Calculated properties

Al2GeN4Zn in I-42m by G0W0 with spin-orbit coupling → calculated energy gap 4.63 eV
Al40GaO96Sc23 in C222 by HSE → calculated energy gap 5.78 eV
Cs2Te3 in Cmc21 by HSE → calculated energy gap 1.16 eV
chalcopyrite-type BeP2Si by HSE → calculated energy gap 1.87 eV
Mg2SSe2Zn in Cmc21 by HSE → calculated energy gap 3.58 eV
B3 magnesium oxide, NSP calculation by r²SCAN → calculated energy gap 4.33 eV; vs experiment: MgO (Fm-3m): band gap = 7.83 eV
As4Ga2MgSn in I-42m by r²SCAN → calculated energy gap 0.79 eV
H6OsSr2 in Fm-3m by an optimally tuned hybrid with spin-orbit coupling → calculated energy gap 3.95 eV